First-principles data

formula, system, functional, remark, result
Ga vacancy with added H near the interface of Si3N4 on the polar faces of Al0.25Ga0.75N, depth 3.2 Å in Al0.25Ga0.75N from interface 1 between metal-polar (0001) Al0.25Ga0.75N and Si3N4, r2SCAN, one site in one model; the same calculation in HSE06 missed its lab check, energy of the 0/-1 transition level relative to the valence-band edge of Al0.25Ga0.75N 0.99 eV; energy of the -1/-2 transition level relative to the valence-band edge of Al0.25Ga0.75N 1.41 eV
an Al vacancy near the interface of SiO2 on the polar faces of Al0.25Ga0.75N, "0.6 Å into the Al0.25Ga0.75N from interface 1, the metal face, (0001), of Al0.25Ga0.75N against SiO2, at a site bonded to 3 N + 1 O", TASK, one site in one model; the same calculation in HSE06 missed its lab check, energy of the -1/-2 transition level relative to the valence-band edge of Al0.25Ga0.75N 1.42 eV; energy of the -2/-3 transition level relative to the valence-band edge of Al0.25Ga0.75N 2.25 eV
N-vacancy defect near the interface between Al2O3 and Al0.25Ga0.75N(0001), "d = 1.5 Å into Al0.25Ga0.75N, interface 1: Ga-polar Al0.25Ga0.75N(0001)/Al2O3", HSE06, one site in one model; a metastable level; the defect moves or rebonds away from this site; includes a wider rearrangement of the stack; an unsure charge correction; this method missed its lab check, energy of the +3/+2 transition level relative to the valence-band edge of Al0.25Ga0.75N 3.08 eV; energy of the +2/+1 transition level relative to the valence-band edge of Al0.25Ga0.75N 1.66 eV